First-principles data

YAgOS in R-3m
functional: DFT (r2SCAN)
average volume per atom: 17.4 Å^3/atom